Simulation summary

We ran r²SCAN on Zr2Pt9Zn (space group P4/mmm, #123) and found that its density of electronic states at εF is 0.55 per eV per atom.

We ran r²SCAN on Mg2PdSn2 (space group C2/m, #12) and found that its density of electronic states at εF is 0.27 per eV per atom.

When Sc2MnGa5 (space group I4/mmm, #139) is calculated with r²SCAN, the density of electronic states at εF is 0.41 per eV per atom.

When ScTi5 (space group C2/c, #15) is calculated with r²SCAN, the density of electronic states at εF is 0.78 per eV per atom.

We ran r²SCAN on MoCo2B4 (space group Immm) and found that its density of electronic states at εF is 0.26 per eV per atom.

When NiRhIrPt (space group P4mm) is calculated with r²SCAN, the density of electronic states at εF is 0.92 per eV per atom.

We ran r²SCAN on Ga5Sn2 (space group C2/m) and found that its density of electronic states at εF is 0.37 per eV per atom.

We ran r²SCAN on ZrTi3Au4 (space group P4mm, #99) and found that its density of electronic states at εF is 0.51 per eV per atom.

We ran r²SCAN on CaCoRhSi2 (space group I-4m2) and found that its density of electronic states at εF is 0.31 per eV per atom.

We ran r²SCAN on Sr2Zn4InGa3 (space group P-4m2, #115) and found that its density of electronic states at εF is 0.36 per eV per atom.

When RbReCl6 (space group R-3, #148) is calculated with r²SCAN+rVV10, the density of electronic states at εF is 0.42 per eV per atom.

We ran r²SCAN on Ta7Mn6 (space group R-3m) and found that its density of electronic states at εF is 0.82 per eV per atom.

We ran r²SCAN on Zr3Ag2Zn4 (space group P-3m1, #164) and found that its density of electronic states at εF is 0.32 per eV per atom.

When TiCrSi4 (space group P2, #3) is calculated with r²SCAN, the density of electronic states at εF is 0.33 per eV per atom.

When CoSbSe (space group Pmn21) is calculated with r²SCAN, the density of electronic states at εF is 0.11 per eV per atom.

When LaYCuAg (space group F-43m, #216) is calculated with r²SCAN, the density of electronic states at εF is 0.65 per eV per atom.